Crystal  Symmetry  Theory  Remark  Excess enthalpy over a mechanical mixture of Cmmm WMoO4 and Cmmm WMoS4 [meV per atom]
WMoSO3  Amm2  DFT (r2SCAN)  doubtful: the cell and its end members may not have kept one structure  159.2